Calculated properties

compound  symmetry  case  functional  remark  result
ordered AlAs0.5Sb0.5(11-20) slab  R3m  12.7 Å thick layer  PBE  -  mean distance to the nearest neighbour 2.526 Å; distance between the film's outermost nuclei 11.52 Å; shortest distance between two atoms 2.452 Å
RhAsI  P3m1  Sn substituting for As, 1 in 9  rev-vdW-DF2  -  density of states within about 0.4 eV of the Fermi level 0.459 states/eV per atom
C15 Laves phase BaPd2  Fd-3m  neutral Ba vacancy (V_{Ba}), supercell size: 24 atoms, chemical potential limit: Pd-rich  PBE  doubtful: it includes the strain energy of another functional's geometry  formation energy -0.37 eV
SnGe4C  P3m1  (11-20) surface, 3.9 Å film  PBEsol  -  mean distance to the nearest neighbour 2.227 Å; distance between the film's outermost nuclei 2.874 Å; shortest distance between two atoms 1.870 Å